Computed values

[DFT-HSE06] O vacancy with added N near the interface of monoclinic HfO2(001) on amorphous SiO2, 0.5 Å into the monoclinic HfO2 from interface 2 (remark: one site in one model; shallow levels aren't counted): favored charge state at E_F = E_V of monoclinic HfO2 = 2 e, stable q for E_F = CBM of monoclinic HfO2 = -1 e